## beta-diniobium carbide (P-31m)
r²SCAN results
density ρ: 7.80 g/cm3
ΔE vs. competing phases: 21 meV/atom
E_coh: 7.40 eV/atom
Fermi-level density of states: 0.37 per eV per atom
observed: Nb2C (hexagonal, P63/mmc): cohesive energy 8.1 eV per atom (atomization energy from thermochemical data at 298 K); Nb2C (phase not stated): density 7.85 g/cm³ (X-ray)

## Zn2NiO3 (zinc nickel oxide) (P-3m1)
HSE results
remark: the magnetic order is undecided
largest local moment: 1.71 Bohr magnetons
magnetic polarization J: 0.00 T

## intermetallic MoReOs6 (10-10) surface (P-6m2)
r²SCAN results
surface energy: 3.33 J m-2

## alpha-copper pyrophosphate
HSE results
Heyd–Scuseria–Ernzerhof (HSE06) bulk modulus B: 92 GPa
G_HSE06: 48 GPa
E (HSE06): 123 GPa